First-principles data

At the DD-RSH-CAM level, substitutional vanadium on the Ge site in half-Heusler TiPtGe (space group F-43m) (doped with 12.5% vanadium) shows a calculated largest energy gap near the Fermi level of 1.049 eV, a calculated electronic gap between occupied and empty levels of 0.000 eV, a net spin magnetic moment per cell of 1 μB and a max. atomic spin moment ms of 1.922 μB. According to PBEsol, B2 TiCo (space group Pm-3m) has an atomic volume of 13 Å^3/atom. At the rVV10 level, O substituting for Se (site 6 of 6) in Hf4SSe6Te (space group P3m1) (1 in 24) shows a substitution energy E_sub of -2.7 eV. According to r2SCAN, the (001) surface plane of alpha-silver metavanadate (film 7.9 angstroms in thickness) has a γ_surf of 0.5 J/m2. At the PBEsol level, Ca3Bi3As2PSeS2 (space group P1) shows an isotropic aggregate VP of 4.181 km/s, a polycrystalline shear wave velocity of 2.425 km/s and a Debye temperature ΘD from the average sound velocity of 273.5 K. According to optB86b-vdW+U, a sheet of NiCO5 (space group P1) (2L) (remark: doubtful: the run may have ended in a false, metastable or unconverged electronic or spin state) has a total magnetic moment per atom of 0.3 μB per atom. According to r2SCAN+rVV10, a sheet of In2SiS3 (space group P-1) (3 layers) has a directionally averaged hole effective mass (harmonic mean) of 2.137 m₀. According to LDA, the (010) surface plane of HfTiNi2 (space group P2_1/m) (film 7.9 angstroms in thickness) has an average DOS within approximately ±0.2 eV of the Fermi level of 0.953 states/eV per atom. According to optPBE-vdW, the As_Cu⁰ defect in Hf2CuAs4 (space group P-4m2) (28-atom simulation cell, with respect to the elemental phases) (remark: doubtful: it includes the strain energy of another functional's geometry) has an E_form of 2.6 eV. At the HSE12s level, the (100) surface plane of GdAu2Si2 (space group I4/mmm) (film 8.5 angstroms in thickness) (remark: doubtful: it includes the strain energy of another functional's geometry) shows a γ_surf of 1.3 J/m2. At the r2SCAN level, Sc3URe8 (space group P3m1) (remark: doubtful) shows an atomic volume of 18 Å^3/atom. At the HSE06 level, Fe substituting for Rh (4-fold site) in YRh6Si4 (space group P-6m2) (1 in 18) shows a substitution energy E_sub of 2.9 eV. At the r2SCAN level, the Zn_Co defect in a sheet of CoAlCl6 (1 in every 4 substituted) (remark: doubtful: the cells may be in different spin or electronic states, so their differences needn't come from the stated change) shows a net spin magnetic moment per cell of 11 μB and a max. atomic spin moment ms of 2.793 μB. According to PBEsol, NbMoGe4 (space group C2/m) has an average DOS within approximately ±0.4 eV of the Fermi level of 0.327 states/eV per atom. At the HISS level, the (10-10) surface plane of LiYCu2P2 (space group P-3m1) (film 13.6 angstroms in thickness) (remark: doubtful: it includes the strain energy of another functional's geometry) shows a γ_surf of 1.6 J/m2. According to M11-L, a neutral La-on-Mg antisite (next to 2 Cu, 5 La, 4 Mg and 1 Pt) in Mg4La2PtCu (space group Amm2) (32-atom cell) has an average DOS within approximately ±0.4 eV of the Fermi level of 0.590 states/eV per atom. At the r2SCAN level, the S_Cd⁰ defect in CdZn3S2Se2 (space group Pm) (32-atom simulation cell, with respect to the elemental phases) shows an E_form of 3.7 eV. According to SOGGA, the (110) surface of Y3RuNi2 (space group P4/mmm) (9.4 Å film) has an E_vac − EF of 3.4 eV. At the r2SCAN level, calcium tungsten oxide (space group C2/c) shows a unit-cell parameter a of 7.430 angstrom, a b lattice parameter of 11.36 angstrom and a c-axis length of 5.256 angstrom. According to PBEsol, Al substituting for Sn in Cd2SnSiO6 (space group R3) (1 in 4) has a net spin magnetic moment per cell of 1 μB and a max. atomic spin moment ms of 0.080 μB. At the MACE-MPA-0 (machine-learned potential) level, the Va_O⁰ defect (4-fold site) in Al3PO7 (space group R3m) (33-atom simulation cell, with respect to the elemental phases) shows an E_form of 5.7 eV. At the r2SCAN+rVV10 level, the (010) surface plane of VW2Si6 (space group Immm) (film 3.9 angstroms in thickness) shows an average DOS within approximately ±0.2 eV of the Fermi level of 0.960 states/eV per atom, an electron spin polarization in an energy window around EF of 12.33 % and a max. atomic spin moment ms of 1.423 μB. At the r2SCAN+rVV10 level, the (0001) surface of Ta4Mo (space group R-3m) (14.1 Å film) (remark: doubtful: it includes the strain energy of another functional's geometry) shows a γ_surf of 3.8 J/m2. According to rev-vdW-DF2, the P_In⁰ defect (site 4 of 4) in In4Al3P4As3 (space group P1) (28 atoms per supercell) has a calculated electronic gap between occupied and empty levels of 0.171 eV. At the EV93 level, the (100) surface plane of SnGe2 (space group C2/m) (H-terminated 18.9 Å slab) shows a valence band maximum below the vacuum level of 4.1 eV. According to SevenNet-l3i5+D3(BJ) (machine-learned potential), Sc6AlN7 (space group C2/m) has an arithmetic mean of the Voigt and Reuss shear moduli of 146.6 GPa, a Young's modulus (Voigt–Reuss–Hill average) of 358.8 GPa, a Poisson's ratio (Voigt–Reuss–Hill average) of 0.224, an isotropic aggregate VP of 9.768 km/s, a polycrystalline shear wave velocity of 5.828 km/s and a Debye temperature ΘD from the average sound velocity of 867.5 K. At the HSE06 level, IrAlO4 (space group I4_1md) shows an atomic volume of 10 Å^3/atom. At the PET-MAD-S 1.6 (machine-learned potential) level, CaWF6 (space group Fm-3m) shows an arithmetic mean of the Voigt and Reuss shear moduli of 22.87 GPa, a Young's modulus (Voigt–Reuss–Hill average) of 61.24 GPa, a single-crystal elastic constant C11 of 169.5 GPa, a single-crystal elastic constant C12 of 10.07 GPa, a single-crystal elastic constant C44 of 6.35 GPa and a Poisson's ratio (Voigt–Reuss–Hill average) of 0.339. According to PBEsol, TiMoCu (space group P4/nmm) has a single-crystal elastic constant C33 of 310.3 GPa, a single-crystal elastic constant C44 of 79.99 GPa, a Poisson's ratio (Voigt–Reuss–Hill average) of 0.300, an isotropic aggregate VP of 6.128 km/s, a polycrystalline shear wave velocity of 3.278 km/s and a Debye temperature ΘD from the average sound velocity of 450.3 K. According to rev-vdW-DF2, YClBr2 (space group C2/m) has a calculated VBM–CBM gap of 3.7 eV. According to PBEsol, the Al_Cu⁰ defect (site 2 of 3) in Ti5Cu3Al2 (space group P3m1) (40 atoms per supercell) has an average DOS within approximately ±0.4 eV of the Fermi level of 0.820 states/eV per atom. According to r2SCAN+rVV10, a neutral Co-on-Ti antisite (site 2 of 3) in ScTi5Co6 (space group Immm) (24-atom cell) has an average DOS within approximately ±0.4 eV of the Fermi level of 0.478 states/eV per atom, an electron spin polarization in an energy window around EF of 55.28 %, a net spin magnetic moment per cell of 11.12 μB and a max. atomic spin moment ms of 2.025 μB.